Calculated properties

## Zn2MgWO6 (I4/m)
PET-MAD-S 1.6 (machine-learned potential) results
volume per atom: 11 Å³ per atom

## tribarium tungstate (Ba$_{3}$WO$_{6}$) (Fm$\bar{3}$m)
vdW-DF results
volume per atom: 18 Å³ per atom